Calculated properties

monoclinic Cs4Pb4I3Cl9 (Pm, no. 6) (+1% biaxial strain parallel to (100)) was studied in GGA-PBEsol, where its mean electron effective mass equals 0.82 m_e.
Within AM05, orthorhombic BaSrZr2O6 (Imm2, no. 44) (uniaxial ε_[100] = +2%, ε⊥ = 0) is found to have a mean electron effective mass of 0.66 m_e.
monoclinic K7Li5Sb4O16 (P2, no. 3) was studied in GGA-PBEsol, where its mean electron effective mass equals 0.45 m_e.
Within TASK, rhombohedral tin(IV) sulfide (SnS2) (R-3m, no. 166) is found to have a mean electron effective mass of 0.54 m_e.
Within GGA-PBEsol, monoclinic ScGa2AlN4 (Pm, no. 6) (under +6.75% shear between [100] and [010]) is found to have a mean electron effective mass of 0.28 m_e.
Within GGA-PBEsol, tetragonal Sr3AsClBr2 (P4/mmm, no. 123) (biaxially strained by +1% in the (001) plane, cell otherwise fixed) is found to have a mean electron effective mass of 0.38 m_e.
orthorhombic InAl5P6 (C222, no. 21) (-1.5% biaxial strain parallel to (001)) was studied in DFT-LDA, where its mean electron effective mass equals 0.34 m_e.
Within rVV10, monoclinic SnH2Br2 (C2/c, no. 15) is found to have a mean electron effective mass of 0.43 m_e.
orthorhombic Mg2BiPO6 (Cmcm, no. 63) was studied in GGA-PBEsol, where its mean electron effective mass equals 0.79 m_e.
triclinic C8H22N2O20 (P-1, no. 2) (under 1.5 GPa) was studied in r²SCAN+D3(BJ) (remark: doubtful: the cell's symmetry or starting geometry may have kept it from a lower structure), where its mean electron effective mass equals 7.90 m_e.
Within r²SCAN+rVV10, trigonal HfRuI6 (P-31m, no. 162) is found to have a mean electron effective mass of 1.03 m_e.
orthorhombic YScGaN3 (Imm2, no. 44) (under 7.5 GPa) was studied in DFT-LDA, where its mean electron effective mass equals 0.33 m_e.
Within optB86b-vdW, orthorhombic CH2ClI (Pna21, no. 33) (under 4 GPa) is found to have a mean electron effective mass of 1.14 m_e.
Within r²SCAN, tetragonal Ga2Se2Te (I41md, no. 109) (biaxially strained by +1.5% in the (001) plane, cell otherwise fixed) (remark: doubtful) is found to have a mean electron effective mass of 0.44 m_e.
Cs2AlGaC4O12 (P-1) was studied in HSE, where its mean electron effective mass equals 1.23 m_e.
Within DFT-LDA, monoclinic GaBiTa2O8 (Cm, no. 8) (remark: doubtful) is found to have a mean electron effective mass of 3.65 m_e.
Within GGA-PBEsol, tetragonal BaSrTi2Sn4O12 (I4mm, no. 107) (+2% biaxial strain parallel to (001)) (remark: doubtful) is found to have a mean electron effective mass of 0.76 m_e.
Within optPBE-vdW, monoclinic Pb3S2Te (C2/m, no. 12) (C2/m site ordering) (remark: doubtful) is found to have a mean electron effective mass of 0.16 m_e.
monoclinic BaCdTiSe4 (P21/m, no. 11) (-1% biaxial strain parallel to (100)) was studied in EV93 (remark: doubtful), where its mean electron effective mass equals 2.69 m_e.
Within M11-L, monoclinic AlPSe (P21/m, no. 11) is found to have a mean electron effective mass of 0.37 m_e.
Within rev-vdW-DF2, monoclinic magnesium metagermanate (MgGeO3) (P21/m, no. 11) (under 3 GPa) is found to have a mean electron effective mass of 0.36 m_e.
A 2D form of GeBiSbS4 was studied in optB88-vdW, where its mean electron effective mass equals 0.17 m_e.
Within HSE, NaSrRhF6 (P312) (remark: doubtful) is found to have a mean electron effective mass of 4.13 m_e.
rhombohedral MgZn6S6Se (R3m, no. 160) (-1% biaxial strain parallel to (0001)) was studied in r²SCAN, where its mean electron effective mass equals 0.20 m_e.